Calculated properties

r²SCAN ΔSCF gives an In atom (neighbours O at 2.10, 2.10, 2.11 and 2.15 Å; H at 1.85 Å; nearest metal Zn at 3.25 Å; 1.85 Å from the defect) at interstitial H (charge -1; as H on metal; nearest metals In at 1.9 Å, In at 2.1 Å, Ga at 3.1 Å, Zn at 3.3 Å and Zn at 3.5 Å) in low-density non-crystalline InGaZnO4 (mass density 5.24 g/cm³) (remark: not checked against measurements; a learned potential made the glass; usually not the lowest form at this charge; without the cell's charged background, about 0.2 eV higher per unit of positive charge) a core-electron binding energy shift ΔCEBE of In 3d from the In mean in the defect-free film of -0.43 eV.